First-principles data

fcc-Cu(111)/O/fcc-Cu(111) with an interfacial O areal density of 3 nm⁻², layers listed bottom-up, with close-packed rows aligned and the two leads in twin orientation / PBEsol (remark: the same calculation in r2SCAN missed its lab check; an idealized interface) / W_sep (weakest cleavage plane): 2.65 J/m²
Σ3 (110)/(114)[1-10] asymmetric tilt grain boundary in fluorite CoSi2 / RPBE (remark: not checked against measurements; may include another fault beside the boundary; a lower structure may exist; may not be converged; may depend on the cell's size) / work of separation per unit area: 2.43 J/m²